Calculated properties

* germanium-doped Hf₀.₅Zr₀.₅O₂, monoclinic P21/c polymorph, 6.25% cation-site doping, +1% biaxial strain relative to the polar phase's (001) plane, lowest-energy orientation for this phase, one Hf₁₅Zr₁₅Ge₂O₆₄ SQS cell: HSE06 on r2SCAN+rVV10 geometries (remark: not checked against measurements) energy referenced to the polar Pca21 film -59.3 meV per formula unit
* the aqueous cleavage of the Zr-O bond of Zr(OH)3-OZr(OH)3 (a cluster model of ZrO2) by HO2⁻ (keeping its O-O bond), 3 further explicit waters, etchant at 1 mol/L, an alternative to the lowest path found, a path on which the metal first binds the new group: PBE0-D3(BJ)/SMD//B3LYP-D4 (remark: this method missed its lab check; the metal has fewer neighbors than in many solids, so may react far more easily than its film; the metal may hold too few waters; ωB97M-V's barriers on metals are below measured ones; forms with a further bridge, which can be much lower, were left out) activation free energy at 25 °C (largest rise from the reactants or any earlier minimum) 43.3 kJ/mol
* glassy InGaZnO₄, O atom (bonded to 2 In, 1 Ga and 1 Zn; 3.13 Å from the defect) at an O vacancy (charge 0; the missing O was bonded to 1 In, 1 Ga and 1 Zn; nearest metals Zn at 1.6 Å, Ga at 1.9 Å, In at 1.9 Å, Ga at 2.6 Å and Ga at 3.0 Å): DFT (r2SCAN) (remark: such values missed their lab check; a learned potential made the glass) oxygen-17 quadrupolar coupling C_Q -1.61 MHz, asymmetry ηQ of the quadrupole coupling tensor 0.27
* rearranged clean β-Ga₂O₃(010) + 2.9 adsorbed HCl per nm², simulation cell with a 1.37 nm² cross-section parallel to the surface: r2SCAN+rVV10 (remark: from a provisional projection) arithmetic mean of the Cl-Ga ICOHP over added Cl atoms bonded to 1 Ga -7.15 eV, avg. Cl-Ga bond order from ICOBI, added Cl on 1 Ga 0.91